1. crystalline Hf₃AlN₄/a-ZrO₂: DFT (r2SCAN) (remark: a learned potential made the glass; this method failed its lab check) effective work function 4.776 eV
2. crystalline Hf₃Ta/a-HfO₂, with 7 O/nm² at the interface: DFT (r2SCAN) (remark: a learned potential made the glass; this method failed its lab check) effective work function 3.528 eV
3. crystalline Mo₃TiN₄/a-HfO₂, with 2 O/nm² at the interface: DFT (r2SCAN) (remark: a learned potential made the glass; this method failed its lab check) effective work function 4.516 eV
4. crystalline NbVN₂/a-HfO₂, with 2 O/nm² at the interface: DFT (r2SCAN) (remark: a learned potential made the glass; this method failed its lab check) effective work function 4.551 eV
5. crystalline Ta₃TiN₄/a-HfO₂, with 7 O/nm² at the interface: DFT (r2SCAN) (remark: a learned potential made the glass; this method failed its lab check) effective work function 5.016 eV
6. Re₃Fe/a-Al₂O₃: DFT (r2SCAN) (remark: a learned potential made the glass; this method failed a lab check: effective work function on HfO₂) effective work function 4.261 eV
7. crystalline HfTa on amorphous Al2O3 with 2 O/nm² between them: DFT (r2SCAN) (remark: a learned potential made the glass; this method failed its lab check) effective work function 3.850 eV
8. largely disordered HfY/a-HfO₂, with 7 O/nm² at the interface: DFT (r2SCAN) (remark: a learned potential made the glass; this method failed its lab check) effective work function 3.322 eV